DFT results

Q: What does TASK give for substitutional magnesium (Mg_In) near the interface in an amorphous Al2O3-on-In3GaZn2O8 stack, both layers amorphous (a-In3GaZn2O8 side of interface 1, d = 2.4 Å) (remark: one site in one model; the glass itself may hold the carrier; includes a wider rearrangement of the stack; the same calculation in HSE06 missed its lab check)?
A: The transition level above valence band of amorphous In3GaZn2O8 (+1/-1) is 0.27 eV.

Q: What does r²SCAN give for an O vacancy with added H near the interface of amorphous HfO2 on amorphous In3GaZn2O8 (0.8 Å into the amorphous HfO2 from interface 1) (remark: one site in one model; one charge is only metastable; the passivant doesn't stay bonded at the defect; the defect moves or rebonds away from this site; the same calculation in HSE06 missed its lab check)?
A: The transition level above valence band of amorphous In3GaZn2O8 (+3/+1) is 1.84 eV.